First-principles data

Lu₂AsS (space group No. 141) by r²SCAN → formation energy -1.92 eV/atom
CaCu2Te2 (space group P-3m1) by r²SCAN → formation energy -0.73 eV/atom